crystal & space group & case & functional & remark & principal ²⁹Si hyperfine value (smallest in size) [MHz] & principal ²⁹Si hyperfine value (middle in size) [MHz] & principal ²⁹Si hyperfine value (largest in size) [MHz] \\
\hline
diamond cubic Si & Fd-3m & Sn on Si's site next to a vacancy of Si, charge -1, spin 1/2, about C2h symmetry, nucleus: Si with 3 Si at 2.34 to 2.40 Å and 1 Sn at 2.81 Å, 3.8 Å from the atom with the most spin, mean of 2 alike & HSE06 hybrid DFT & sensitive to the k-mesh; rough, as it's sensitive to the k-mesh; the isotropic part lacks core polarization & 59.8 & 60.2 & 74.3 \\
alpha-quartz SiO2 & P3221 & P on Si's site next to a vacancy of Si, charge 0, spin 1/2, about C1 symmetry, nucleus: Si with 4 O at 1.60 to 1.61 Å, 4.16 Å from the atom with the most spin & HSE06 hybrid DFT & the isotropic part lacks core polarization & -0.39 & -0.42 & -1.16 \\